DFT results

1. glassy In2O3, In atom (bonded to 5 O; 3.50 Å from the defect) at interstitial H (charge -1; as H on metal; nearest metals In at 1.8 Å, In at 2.0 Å, In at 2.8 Å, In at 3.2 Å and In at 3.3 Å): LAK on r2SCAN geometries (remark: such values missed their lab check, which had only other elements; a learned potential made the glass; usually not the lowest form at this charge) ¹¹⁵In nuclear quadrupole coupling constant (C_Q) 261 MHz
2. greenockite (cadmium sulfide), interstitial Na atom: r2SCAN+rVV10 with HSE06 band edges (remark: a lower state may be missing) highest stable charge state 1 e, lowest stable net charge 0.00 e